Within VASP (PBEsol with hybrid band edges), GeO2, doped with 10^15 cm⁻³ Ga, grown at 800 °C with anion share 1 is found to have a position of the Fermi level at 300 K of 0.588 eV, an acceptor transition level relative to the VBM of 0.178 eV, a log10 of the compensating charge density in cm⁻³ of 14.96, a log₁₀ of the solubility C_sol in cm⁻³ of 17.20 and a supersaturation of the dopant of -0.672 eV.
Within our DFT code (r2SCAN), a cubic GaN crystal with 10^18 magnesium atoms per cubic centimeter, grown at a temperature of 900 °C and an anion share of 1 is found to have a position of the Fermi level at 300 K of 0.136 eV.